Calculated properties

At the r²SCAN+rVV10 level, the reaction O-SnMe3* + H2O → O-SnMe2(OH)* + CH4 (co-reactant's ligand exchange; following O-H* + SnMe4 → O-SnMe3* + CH4; the grafted Sn is bonded to one O of the surface) on α-cristobalite SiO2(101) with 4.9 single silanols per nm² (1.63 nm² cell) shows a TS bond length of the new H-C bond of 1.48 angstrom, a TS bond length of the new Sn-O bond of 2.18 angstrom, a TS bond length of the scissile O-H bond of 1.17 angstrom, a TS bond length of the scissile Sn-C bond of 2.48 angstrom and a lower limit of the transition-state imaginary vibrational frequency of 1160 cm⁻¹.